First-principles data

- monoclinic ordered GeSe₀.₇₅Te₀.₂₅ (Pm), ε_biax = -2% in the (001) plane: r2SCAN+rVV10 lattice parameter a 4.494 Å, lattice parameter b 3.812 Å, calculated density 5.652 g/cm³, nearest-neighbor distance averaged over all atoms 2.570 Å, shortest Ge–neighbor distance in the first coordination shell 2.536 Å
- MgZn4O5 (R3m), +0.5% biaxial strain in the (0001) plane: DFT-r2SCAN conduction-band effective mass 0.22 m_e
- orthorhombic CsFeS₂ (Immm), ε_biax = +3% in the (001) plane: B3LYP net spin moment 0.00 μB per atom
- RuCoAl2 (P4mm): DFT-PBE mean density of states in a window of roughly ±0.4 eV centred on E_F 0.623 states/eV per atom
- LaSi2 (P4132): rSCAN (remark: doubtful: it includes the strain energy of another functional's geometry) E_f -0.50 eV per atom; vs experimental value: LaSi2 (I41/amd): formation enthalpy = -44.4 kcal/mol (298 K)
- ordered Sn₀.₅Ge₀.₅S, 2D slab, at the lattice parameters of SnGeSe₂: PBE0@PBE (remark: doubtful) E_vac − E_VBM 5.50 eV
- cubic yttrium platinum bismuthide (F-43m): DFT-PBE (remark: without LO-TO splitting) highest-frequency Γ mode without LO–TO splitting 155 cm-1
- Rb2Ni3S4 (Fmmm), -2.25% uniaxial strain along [010], other dimensions held: PET-OMat-S+D3(BJ) (machine-learned potential) elastic strain energy 2.704 meV per atom, uniaxial stress (tension positive) -1.881 GPa
- trigonal Cd₂HgSeTe₂ (P3m1): r2SCAN+rVV10 calculated min. direct gap 0.180 eV
- monoclinic HfSSe (Cm): vdW-DF-cx calculated energy band gap 0.72 eV
- tetragonal ZnCdPb₂O₄ (I4mm): r2SCAN+rVV10 conduction-band effective mass 0.32 m_e
- 2H-CuGaO2 (P63/mmc): HSEsol calculated energy band gap 2.45 eV; vs experimental value: CuGaO2 (phase not stated): optical gap = 3.6 eV (direct absorption edge, at F and L points)
- magnetite (Fe3O4) (Fd-3m): PBE+U (remark: doubtful: the average over energy may be far from the value at the Fermi level itself, and can even change the other way) spin polarisation of the electronic states near the Fermi level -48.10 %
- tetragonal Rb₂Ca₂AsSb (P4mm), ε_biax = +1% in the (001) plane: MACE-MPA-0 (machine-learned potential) volume 37.8 A^3/atom
- monoclinic CoPtNi₂ (P2/m): EAM (force field) G_VRH 65.41 GPa, Young's modulus E in the Hill approximation 177.0 GPa, ν_H 0.353, longitudinal acoustic velocity (polycrystalline average) 4.659 km/s, transverse sound velocity v_t of the polycrystalline aggregate 2.220 km/s, Debye temperature from elastic constants 328.3 K
- monoclinic Ta₅Nb (P2/m): DFT-r2SCAN volume 18.0 A^3/atom